Computed values

PBE+D3(BJ) run on Al3PAs2 (I-4m2), +0.75% uniaxial strain along [100] finished: E_strain = 0.442 meV/atom, uniaxial stress (tension positive) = 0.855 GPa
DFT (PBEsol) run on rutile TiO2 (P42/mnm), -1.5% biaxial strain in the (110) plane finished: E_strain = 9.323 meV/atom, average in-plane normal stress (+ tensile, − compressive) = -9.937 GPa
DFT (PBEsol) run on GeSi5 (C2/m), +3.6% biaxial strain in the (100) plane, other dimensions held finished: E_strain = 32.35 meV/atom, average in-plane normal stress (+ tensile, − compressive) = 6.578 GPa
SevenNet-0 (machine-learned potential) run on ordered SnS1.5Se0.5 (Ima2), +2% biaxial strain in the (001) plane, other dimensions held finished: E_strain = 4.340 meV/atom, average in-plane normal stress (+ tensile, − compressive) = 1.323 GPa
MACE-MPA-0+D3(BJ) (machine-learned potential) run on BiSb3Se2Te3S (Cm), +1.2% shear strain between [010] and [100] finished: E_strain = 0.273 meV/atom, shear stress = 0.248 GPa
vdW-DF-cx run on trigonal Se (P3221), +1% biaxial strain in the (0001) plane finished: E_strain = 0.520 meV/atom, average in-plane normal stress (+ tensile, − compressive) = 0.324 GPa
r2SCAN meta-GGA run on Zn3InAlO6 (R3m), +1% biaxial strain in the (0001) plane, other dimensions held finished: E_strain = 2.512 meV/atom, average in-plane normal stress (+ tensile, − compressive) = 3.640 GPa
MACE-MPA-0 (machine-learned potential) run on MnPt3O8 (C2/m), +1.5% biaxial strain in the (001) plane finished: E_strain = 2.709 meV/atom, average in-plane normal stress (+ tensile, − compressive) = 2.291 GPa
PET-OMAD-S (machine-learned potential) run on Si7Ge3Sn4 (R3m), +1% biaxial strain in the (10-10) plane finished: E_strain = 1.701 meV/atom, average in-plane normal stress (+ tensile, − compressive) = 1.114 GPa
PET-OMat-S (machine-learned potential) run on CoPd (P-6m2), -1.2% uniaxial strain along [11-20] finished: E_strain = 1.329 meV/atom, uniaxial stress (tension positive) = -2.641 GPa
DFT (PBEsol) run on C15 YRh2, -1.5% biaxial strain in the (001) plane finished: E_strain = 5.556 meV/atom, average in-plane normal stress (+ tensile, − compressive) = -3.537 GPa
GFN1-xTB (tight binding) run on Ti2NbVN4 (Pmmm), -3% biaxial strain in the (001) plane finished: E_strain = 22.15 meV/atom, average in-plane normal stress (+ tensile, − compressive) = -13.85 GPa
PET-MAD-S 1.6+D3(BJ) (machine-learned potential) run on Cd2PCl, nanosheet, +0.8% uniaxial strain in its plane, at right angles to a shortest lattice vector finished: E_strain = 0.185 meV/atom, uniaxial stress as force per unit width (positive for tension) = 0.225 N/m
DFT (PBEsol) run on hawleyite (CdS), +0.75% biaxial strain in the (111) plane finished: E_strain = 0.646 meV/atom, average in-plane normal stress (+ tensile, − compressive) = 0.754 GPa
MACE-MPA-0 (machine-learned potential) run on Cd4Hg2SeTe5 (P3m1), +2.4% biaxial strain in the (0001) plane, other dimensions held finished: E_strain = 10.22 meV/atom, average in-plane normal stress (+ tensile, − compressive) = 1.840 GPa
DFT (PBEsol) run on TaNbO5 (Pm), +0.75% biaxial strain in the (001) plane finished: E_strain = 2.025 meV/atom, average in-plane normal stress (+ tensile, − compressive) = 3.477 GPa
PET-OMat-S (machine-learned potential) run on MnFePd6 (P4/mmm), +1.5% biaxial strain in the (001) plane, other dimensions held finished: E_strain = 6.512 meV/atom, average in-plane normal stress (+ tensile, − compressive) = 4.508 GPa
DFT (PBEsol) run on zinc-blende SiGe (F-43m), -2.25% biaxial strain in the (001) plane, other dimensions held (remark: doubtful) finished: E_strain = 13.82 meV/atom
PET-MAD-S 1.6 (machine-learned potential) run on In3GaTe4 (I422), +3% biaxial strain in the (110) plane, other dimensions held finished: E_strain = 9.803 meV/atom, average in-plane normal stress (+ tensile, − compressive) = 1.512 GPa
vdW-DF2 run on ZnSiO3 (C2/m), -0.8% biaxial strain in the (010) plane finished: E_strain = 1.849 meV/atom, average in-plane normal stress (+ tensile, − compressive) = -2.916 GPa
DFT (PBE) run on YAl3O6 (C2/m), -3.6% biaxial strain in the (001) plane, other dimensions held finished: E_strain = 40.91 meV/atom, average in-plane normal stress (+ tensile, − compressive) = -16.29 GPa
PET-OMat-S (machine-learned potential) run on MgCd5S6 (P31m), +3% uniaxial strain along [0001], other dimensions held finished: E_strain = 5.968 meV/atom, uniaxial stress (tension positive) = 2.485 GPa
DFT (PBE) run on CaMgSi (Pnma), +0.8% uniaxial strain along [001] finished: E_strain = 0.330 meV/atom, uniaxial stress (tension positive) = 0.587 GPa
MACE-MPA-0 (machine-learned potential) run on Pt3Fe (P4/mmm), +3.6% biaxial strain in the (001) plane, other dimensions held finished: E_strain = 57.39 meV/atom, average in-plane normal stress (+ tensile, − compressive) = 15.42 GPa
PET-OMat-S (machine-learned potential) run on Mg4STe3 (P-4m2), +0.75% biaxial strain in the (001) plane finished: E_strain = 0.405 meV/atom, average in-plane normal stress (+ tensile, − compressive) = 0.278 GPa
r2SCAN+SOC run on ordered MoTe1.5S0.5, nanosheet, +1.2% biaxial strain in its plane finished: E_strain = 3.621 meV/atom, mean in-plane 2D stress (positive = tensile) = 1.370 N/m
DFT (PBEsol) run on ordered Sn0.375Si0.625 (Cmm2), -2% uniaxial strain along [100] finished: E_strain = 3.089 meV/atom, uniaxial stress (tension positive) = -1.888 GPa
AM05 run on ordered Ge0.25Si0.75O2 (P3), +1.2% biaxial strain in the (0001) plane finished: E_strain = 1.055 meV/atom, average in-plane normal stress (+ tensile, − compressive) = 0.895 GPa
SevenNet-0 (machine-learned potential) run on Mn2CoNi (P2/m), -2.4% biaxial strain in the (001) plane finished: E_strain = 14.07 meV/atom, average in-plane normal stress (+ tensile, − compressive) = -10.05 GPa
DFT (PBEsol) run on periclase (MgO), -1.6% biaxial strain in the (111) plane finished: E_strain = 6.088 meV/atom, average in-plane normal stress (+ tensile, − compressive) = -6.671 GPa
PBE+D3(BJ) run on HgO (P3221), +1.5% biaxial strain in the (0001) plane, other dimensions held finished: E_strain = 1.113 meV/atom, average in-plane normal stress (+ tensile, − compressive) = 0.927 GPa
DFT (PBE) run on ordered Hf0.25Zr0.5Ti0.25O2 (Pm), +1.2% shear strain between [010] and [100] finished: E_strain = -0.098 meV/atom, shear stress = -0.025 GPa